Formula	System	Functional	Remark	Result
otherwise adsorbate-free GaAs(110) surface	reaction H* + H* → H2(g) (recombinative desorption) at two bonded surface atoms (Ga-H and P-H), lateral cell area of 1.35 nm²	RPBE//r2SCAN+rVV10	not checked against measurements	reaction energy to the separated products 0.18 eV; reaction energy with products still adsorbed 0.25 eV; desorption energy of the gaseous product -0.07 eV
gaseous SnMeI2	name: diiodo(methyl)tin	binary-encounter-Bethe (BEB) theory on G0W0 levels//ωB97X-D3(BJ)	not checked against measurements	electron ionization (EI) cross-section peak energy 54 eV